Computed values

Crystal; Space group; Case; Theory; Remark; Result
InAlSb₂; P-4m2, no. 115; +1.5% equibiaxial strain in (001); PET-OMat-S (machine-learned potential); -; "elastic strain energy 2.782 meV per atom; ⟨σ∥⟩ (tension positive) 0.885 GPa"
Sr2TiVO6; P4/mmm; +0.8% biaxial strain in the (100) plane; MACE-MPA-0 (machine-learned potential); -; "elastic strain energy 1.572 meV per atom; ⟨σ∥⟩ (tension positive) 2.565 GPa"
hexagonal CsMgCl3; P63/mmc; -3% biaxial strain in the (0001) plane; PET-OMAD-S (machine-learned potential); -; "elastic strain energy 6.609 meV per atom; ⟨σ∥⟩ (tension positive) -1.415 GPa"
Ge₄S₇Se; P3m1, no. 156; +3% equibiaxial strain in (0001); PBE+D3; -; "elastic strain energy 16.91 meV per atom; ⟨σ∥⟩ (tension positive) 4.391 GPa"
cubic perovskite potassium niobium oxide; -; (001)-plane biaxial strain: +2.25%, cell clamped out of plane; CHGNet 0.3.0 (machine-learned potential); -; "elastic strain energy 17.14 meV per atom; ⟨σ∥⟩ (tension positive) 8.729 GPa"
ScAlO3; C2/m; -1.6% biaxial strain in the (001) plane; rigid-ion Morse (force field); -; "elastic strain energy 6.099 meV per atom; ⟨σ∥⟩ (tension positive) -5.591 GPa"
α-beryllia; -; +2.4% equibiaxial strain in (10-10); Tersoff (force field); -; "elastic strain energy 13.15 meV per atom; ⟨σ∥⟩ (tension positive) 11.41 GPa"
Hf2Zr4Ni3Pt3Ge6; P-4m2; +1.5% shear strain between [100] and [001]; PET-OMat-S (machine-learned potential); -; "elastic strain energy 0.925 meV per atom; shearing stress 1.082 GPa"
CoNiSi4; C2/m; -1.5% biaxial strain in the (010) plane; PET-OMAD-S (machine-learned potential); -; "elastic strain energy 5.894 meV per atom; ⟨σ∥⟩ (tension positive) -5.006 GPa"
B-type scandia; -; +3% uniaxial deformation along [001]; rigid-ion Morse (force field); -; "elastic strain energy 9.840 meV per atom; uniaxial stress (tension positive) 4.349 GPa"
PtSn2Nb2S10; Cm; +1.5% shear strain between [001] and [010]; PET-OMAD-S+D3(BJ) (machine-learned potential); -; "elastic strain energy 0.536 meV per atom; shearing stress 0.591 GPa"
tungsten disulphide; -; freestanding sheet, +1% uniaxial strain along the shortest lattice vector; r²SCAN; -; "elastic strain energy 1.230 meV per atom; 2D uniaxial stress σ (positive in tension) 1.422 N/m"
Sn₃STe₂; P-3m1, no. 164; -2% uniaxial deformation along [0001]; PBE; -; "elastic strain energy 1.705 meV per atom; uniaxial stress (tension positive) -0.873 GPa"
NbW₂Si₆; Fmmm, no. 69; -1% uniaxial deformation along [001]; CHGNet 0.3.0 (machine-learned potential); -; "elastic strain energy 0.508 meV per atom; uniaxial stress (tension positive) -1.118 GPa"
MgZnO₂; P4/mmm, no. 123; +2% equibiaxial strain in (001); PET-OMAD-S (machine-learned potential); -; "elastic strain energy 6.163 meV per atom; ⟨σ∥⟩ (tension positive) 4.800 GPa"
CrFe3O6; R3; +2% biaxial strain in the (0001) plane; PET-OMat-S (machine-learned potential); -; "elastic strain energy 9.209 meV per atom; ⟨σ∥⟩ (tension positive) 6.919 GPa"
scheelite-type sodium perrhenate; -; (001)-plane biaxial strain: +3.6%, cell clamped out of plane; WC; -; "elastic strain energy 6.814 meV per atom; ⟨σ∥⟩ (tension positive) 1.990 GPa"
LaNiBN; P4/nmm, no. 129; +0.8% equibiaxial strain in (110); CHGNet 0.3.0 (machine-learned potential); -; "elastic strain energy 1.019 meV per atom; ⟨σ∥⟩ (tension positive) 1.454 GPa"
K2NiF4-type Sr₂MoO₄; -; +2.4% uniaxial deformation along [110]; PET-MAD-S 1.6 (machine-learned potential); -; "elastic strain energy 3.378 meV per atom; uniaxial stress (tension positive) 3.104 GPa"
CsInCl₂; Cmcm, no. 63; [100]–[001] shear strain: +1.5%; PBE; -; "elastic strain energy 0.034 meV per atom; shearing stress 0.017 GPa"
In₂Ga₃Sb₅; I-4m2, no. 119; +0.8% equibiaxial strain in (001); PET-OMat-S+D3(BJ) (machine-learned potential); -; "elastic strain energy 0.726 meV per atom; ⟨σ∥⟩ (tension positive) 0.453 GPa"
Ga3AlP2As2; Pm; +1.6% biaxial strain in the (001) plane; PBE; -; "elastic strain energy 5.142 meV per atom; ⟨σ∥⟩ (tension positive) 2.370 GPa"
cubic boron phosphide; -; -1.2% equibiaxial strain in (110); GFN1-xTB (tight binding); -; "elastic strain energy 4.356 meV per atom; ⟨σ∥⟩ (tension positive) -4.963 GPa"
FeNiSi₂; P2₁, no. 4; -3% equibiaxial strain in (001); LDA; -; "elastic strain energy 27.24 meV per atom; ⟨σ∥⟩ (tension positive) -14.37 GPa"
Cd2SSe; P-4m2; +4.5% biaxial strain in the (001) plane; Stillinger-Weber (force field); -; "elastic strain energy 31.80 meV per atom; ⟨σ∥⟩ (tension positive) 4.079 GPa"
MoMn₅Ir₂; Amm2, no. 38; +0.8% equibiaxial strain in (010); MACE-MPA-0 (machine-learned potential); -; "elastic strain energy 1.225 meV per atom; ⟨σ∥⟩ (tension positive) 1.868 GPa"
Li₂Si; R-3m, no. 166; -3% uniaxial deformation along [0001]; MACE-MPA-0 (machine-learned potential); -; "elastic strain energy 5.184 meV per atom; uniaxial stress (tension positive) -3.297 GPa"
rutile TiO2; P42/mnm; -1.5% biaxial strain in the (001) plane; GFN1-xTB (tight binding); -; "elastic strain energy 3.356 meV per atom; ⟨σ∥⟩ (tension positive) -3.976 GPa"
platinum; -; +2.4% equibiaxial strain in (111); GFN1-xTB (tight binding); -; "elastic strain energy -4.984 meV per atom; ⟨σ∥⟩ (tension positive) 0.142 GPa"
HfTiN2; P4/mmm; +3% biaxial strain in the (001) plane; PBE; doubtful; elastic strain energy 32.08 meV per atom
TaNbAsP; Cm; +1.5% uniaxial strain along [010], other dimensions held; PBEsol; -; "elastic strain energy 3.439 meV per atom; uniaxial stress (tension positive) 4.753 GPa"
Sc2Zn2CP2; P-6m2; -1.2% biaxial strain in the (0001) plane; PET-MAD-S 1.6 (machine-learned potential); -; "elastic strain energy 3.421 meV per atom; ⟨σ∥⟩ (tension positive) -2.770 GPa"